Calculations on an O atom (bonded to 2 In, 1 Ga and 1 Zn; 3.86 Å from the defect) at interstitial H (charge -1; as a hydroxyl; nearest metals Zn at 2.5 Å, Ga at 2.7 Å, In at 2.9 Å, Ga at 3.3 Å and Ga at 3.6 Å) in low-density a-InGaZnO4 (ρ = 5.24 g/cm³) with r²SCAN (remark: not checked against measurements; a learned potential made the glass; metals trap two of the electrons, and in HSE06 such forms are almost never as stable as charge +1; includes a lasting rearrangement of the glass; without the cell's charged background, about 0.2 eV higher per unit of positive charge; with the core hole its sign may differ) yield an O 1s binding energy shift without final-state effects, relative to the O average in the defect-free film of 0.04 eV and an initial-state O 1s core-level binding energy shift relative to the same atom in the defect-free structure of 0.26 eV.